{"formula": "PtSSe", "case": "neutral sulfur on the selenium site (S_Se) in a sheet, 36-atom cell, μ_i = μ_i(pure element)", "xc": "PBEsol", "E_form [eV]": -0.14}
{"formula": "tetragonal HfZrO4 (HZO)", "sg": "P-4m2, #115", "case": "neutral hafnium vacancy defect (Vac_Hf), 24-atom cell, μ_i = μ_i(pure element)", "xc": "PBEsol", "E_form [eV]": 16.82}
{"formula": "rhombohedral germanium telluride", "case": "neutral germanium on the tellurium site (Ge_Te), Ge-rich case, periodic cell with 32 atoms", "xc": "PBE", "E_form [eV]": 1.38}
{"formula": "monoclinic AlBN2", "sg": "Cm, #8", "case": "neutral boron on the aluminum site (B_Al) (4-fold site), 32-atom cell, μ_i = μ_i(pure element)", "xc": "PET-OMat-S (machine-learned potential)", "E_form [eV]": 1.26}
{"formula": "tetragonal BaIn4", "sg": "I4/mmm, #139", "case": "neutral indium self-interstitial (In_i), Ba-rich case, periodic cell with 25 atoms", "xc": "SevenNet-l3i5 (machine-learned potential)", "E_form [eV]": 1.43}
{"formula": "monoclinic IrPtSi2", "sg": "P2_1/m, #11", "case": "neutral iridium vacancy defect (Vac_Ir), 32-atom cell, μ_i = μ_i(pure element)", "xc": "PBEsol", "E_form [eV]": 2.38}
{"formula": "monoclinic WMoS2Se2", "sg": "Pm, #6", "case": "neutral molybdenum vacancy defect (Vac_Mo) (next to 2 S and 4 Se), 24-atom cell, μ_i = μ_i(pure element)", "xc": "PBE+D3(BJ)", "E_form [eV]": 5.49}
{"formula": "4H-Ge", "sg": "P63/mmc", "case": "neutral Ge vacancy (site 1 of 2), 32-atom cell, from the pure elements", "xc": "MACE-MPA-0 (machine-learned potential)", "E_form [eV]": 1.88}
{"formula": "monoclinic CsSrGa4H4", "sg": "P2/m, #10", "case": "neutral hydrogen vacancy defect (Vac_H) (site 2 of 2), 40-atom cell, μ_i = μ_i(pure element)", "xc": "SevenNet-0 (machine-learned potential)", "E_form [eV]": 0.47}
{"formula": "hexagonal Ge3Si3N8", "sg": "P-6, #174", "case": "neutral germanium on the silicon site (Ge_Si), 28-atom cell, μ_i = μ_i(pure element)", "xc": "PBEsol", "E_form [eV]": 2.49}
{"formula": "monoclinic PdNiGeSi", "sg": "P2_1/m, #11", "case": "neutral germanium vacancy defect (Vac_Ge), 32-atom cell, μ_i = μ_i(pure element)", "xc": "PBEsol", "E_form [eV]": 1.69}
{"formula": "chalcopyrite silver indium sulfide", "case": "neutral silver vacancy defect (Vac_Ag), 32-atom cell, μ_i = μ_i(pure element)", "xc": "PBEsol", "E_form [eV]": 1.08}
{"formula": "trigonal Mo2SSe2Te", "sg": "P3m1, #156", "case": "neutral tellurium on the sulfur site (Te_S), 24-atom supercell at +1.6% equibiaxial strain parallel to (0001), pure elements as reservoirs", "xc": "PBE+D3(BJ)", "E_form [eV]": 0.86}
{"formula": "monoclinic MgCd4STe4", "sg": "Cm, #8", "case": "neutral cadmium vacancy defect (Vac_Cd) (site 1 of 4), 30-atom cell, μ_i = μ_i(pure element)", "xc": "PET-OMat-S+D3(BJ) (machine-learned potential)", "E_form [eV]": 2.56}
{"formula": "trigonal WMo2CrN4", "sg": "P3m1, #156", "case": "neutral chromium vacancy defect (Vac_Cr), 32-atom cell, μ_i = μ_i(pure element)", "xc": "PBE", "remark": "doubtful", "E_form [eV]": 1.14}
{"formula": "α-aluminum fluoride", "sg": "R-3c, #167", "case": "neutral aluminum self-interstitial (Al_i), F-rich case, periodic cell with 32 atoms", "xc": "WC", "remark": "doubtful: it includes the strain energy of another functional's geometry", "E_form [eV]": 20.60}
{"formula": "TiNbCN", "sg": "R3m", "case": "neutral Nb vacancy, 28-atom cell, from the pure elements", "xc": "r²SCAN+rVV10", "remark": "doubtful: it includes the strain energy of another functional's geometry", "E_form [eV]": 3.35}
{"formula": "monoclinic TiNbSiGe", "sg": "Cm, #8", "case": "neutral titanium vacancy defect (Vac_Ti), 32-atom cell, μ_i = μ_i(pure element)", "xc": "PBE", "E_form [eV]": 2.10}
{"formula": "monoclinic Zn5SSe4", "sg": "Cm, #8", "case": "neutral zinc vacancy defect (Vac_Zn) (site 5 of 5), 30-atom cell, μ_i = μ_i(pure element)", "xc": "LDA", "remark": "doubtful: it includes the strain energy of another functional's geometry", "E_form [eV]": 3.56}
{"formula": "monoclinic GeSi11", "sg": "C2, #5", "case": "neutral lithium at an interstitial site (Li_i), Si-rich case, periodic cell with 36 atoms", "xc": "PBE", "E_form [eV]": 0.31}
{"formula": "trigonal Ga4TeSe2S", "sg": "P3m1, #156", "case": "neutral gallium vacancy defect (Vac_Ga) (site 2 of 4), 32-atom cell, μ_i = μ_i(pure element)", "xc": "MACE-MPA-0+D3(BJ) (machine-learned potential)", "E_form [eV]": 1.25}
{"formula": "Ge2Sb4Se3Te5", "case": "neutral antimony vacancy defect (Vac_Sb) (site 2 of 4) in a sheet, 28-atom cell, μ_i = μ_i(pure element)", "xc": "PBEsol", "E_form [eV]": 0.97}
{"formula": "hexagonal NbWS4", "sg": "P-6m2, #187", "case": "neutral tungsten on the niobium site (W_Nb), 24-atom cell, μ_i = μ_i(pure element)", "xc": "PBE+D3(BJ)", "E_form [eV]": 0.54}
{"formula": "orthorhombic SnGeO4", "sg": "Cmmm, #65", "case": "neutral germanium on the tin site (Ge_Sn), 24-atom cell, μ_i = μ_i(pure element)", "xc": "PBE+D3(BJ)", "remark": "doubtful: it includes the strain energy of another functional's geometry", "E_form [eV]": 0.04}